formula, system, method, remark, Xe Bader charge [e], largest shift in position of a host atom [Å], strain energy E_strain of the host glass [eV]
amorphous-phase GeSe2, "one Xe atom, transition-state structure in one cell's limiting constriction, whose centre lies 2.23 Å from the nearest atom of the undistorted network, shortest contact 3.33 Å from guest Xe to host Se", r2SCAN+rVV10, "a learned potential made the glass; what the saddle joins is unconfirmed; counted from a lower form of the glass; the top is approximate, as no saddle converged", 0.00, 1.59, 1.42